Computed values

Task: estimate the r2SCAN result for ScHfZrCo3Si3 [Pna21].
Answer: atomic volume 14.6 Å3/atom

Task: estimate the r2SCAN result for tetragonal Ba2 In4 O3 Sc6 Y2 [I4mm].
Answer: calculated electronic band gap 0.00 eV

Q: What does r²SCAN+rVV10 give for orthorhombic Ba1 La2 Pd1 Pt2 [Pnma]?
A: The density ρ is 9.64 g/cm^3, the energy relative to the most stable decomposition products is 47 meV per atom, the cohesion energy is 5.53 eV per atom and the density of states at the Fermi level is 0.60 per eV per atom.

Q: What does r²SCANh give for triclinic Be1 Ca16 La7 O48 Sb8 [P1] (remark: the magnetic order is undecided)?
A: The largest atom-resolved magnetic moment is 0.68 μB and the Js is 0.01 T.

Task: estimate the r2SCAN result for Ba2Bi2O5 [P21/c].
Answer: hydrogenic donor binding energy 13.9 meV, effective Bohr radius of a hydrogenic donor 16.7 Å and effective static dielectric constant seen by a point charge 31.4

Task: estimate the r2SCAN result for the (131) surface of BaSc3O5 [Cmcm].
Answer: specific surface energy 0.79 J/m2

Q: What does r²SCAN+rVV10 give for orthorhombic Ag1 Bi2 O6 P1 [Pna2₁]?
A: The density ρ is 7.58 g/cm^3, the energy relative to the most stable decomposition products is 12 meV per atom and the cohesion energy is 4.54 eV per atom.

Task: estimate the r²SCAN+U result for monoclinic Al4 Mo2 O9 [C2/m].
Answer: density ρ 4.58 g/cm^3 and energy relative to the most stable decomposition products 42 meV per atom

Q: What does r2SCAN give for cubic Hg2 Nb2 O7 [Fd-3m] (elements: metals)?
A: The E_form of the lowest-energy stoichiometric antisite pair is 2.77 eV.

Task: estimate the r2SCAN result for a tetragonal As4 Hf5(0 0 1) slab [I4/m].
Answer: specific surface energy 0.64 J/m2

Q: What does PBEsol give for a tetragonal B2 Ir2 Lu1(0 0 1) slab [I4/mmm]?
A: The specific surface energy is 2.04 J/m2.

Task: estimate the PBEsol result for triclinic S3 Sc2 [P-1].
Answer: shear modulus 38 GPa and Young's modulus 97 GPa